DFT (r2SCAN) run on Li2MgPdO3 (space group Pmm2) finished: formation enthalpy = -1.85 eV per atom
r2SCAN+rVV10 run on hexagonal BaIn2Sb2 (space group P63/mmc, hexagonal) finished: plasmonic figure of merit −ε′/ε″ at 633 nm = 0.00, R(633 nm) = 45 %, daylight transmittance at a film thickness of 10 nm = 24 %, polarization-dependent reflectance difference (633 nm) = 6 points
hybrid DFT (HSE06) run on orthorhombic Cs3Pb2F7 (space group Cmc21, orthorhombic) finished: calculated energy gap = 5.05 eV
DFT (r2SCAN) run on monoclinic NiCr2Se4 (space group C2/m, monoclinic) finished: net magnetic moment μ = 0.00 μB per atom
r2SCAN+rVV10 run on tetragonal CaRu2Al2B (space group P4/mmm, tetragonal) finished: formation enthalpy = -0.53 eV per atom
DFT (r2SCAN) run on orthorhombic CdHSI (space group Pmn21, orthorhombic) finished: maximum Brillouin figure of merit n⁷p²/(ρv) = 2983.6 10⁻⁹ m² s/kg, pressure coefficient of the mean refractive index = 85.30 10⁻³ per GPa, highest photoelastic stress coefficient = 74.2 per TPa, maximum acousto-optic figure of merit M_2 for longitudinal waves = 307.38 10⁻¹⁵ s³/kg
DFT (r2SCAN) run on Ca2MgSi2O7 (space group P-421m) finished: formation enthalpy = -3.22 eV per atom [observed: formation enthalpy -3865.6 kJ/mol (akermanite, 298 K, calorimetry)]
linear response in PBEsol run on rhombohedral ScTiCN (space group R3m, rhombohedral) finished: dimensionless e-ph coupling constant = 0.24
r2SCAN+D3 run on cubic lithium tetrahydroberyllate (Li2BeH4) (space group Fd-3m, cubic) finished: mass per unit volume = 0.90 g/cm^3, E_hull (compound itself excluded from the hull) = 72 meV per atom
DFT (r2SCAN) run on rhombohedral Yb2RhCu3 (space group R-3m, rhombohedral) finished: atomic volume = 16.3 A^3/atom
hybrid DFT (HSE06) run on tetragonal PbCdF4 (space group P4/mmm, tetragonal) finished: calculated lowest direct bandgap = 5.25 eV
r2SCAN+rVV10 run on AgBI4 (space group I-4) finished: mass per unit volume = 4.97 g/cm^3, cohesion energy = 2.68 eV per atom
HSE06+D3 run on InGa3Te4 (space group R3m) finished: net magnetic moment μ = 0.00 μB per atom
r2SCAN, of the electrons alone, at long wavelengths run on tetragonal KNaCl2 (space group P4/mmm, tetragonal) finished: birefringence = 0.001, RI = 1.529
r2SCAN+rVV10 run on LiTlHPO3 (space group P3) finished: formation enthalpy = -1.76 eV per atom
r2SCAN+rVV10 run on monoclinic MgAlF5 (space group C2/c, monoclinic) finished: formation enthalpy = -3.84 eV per atom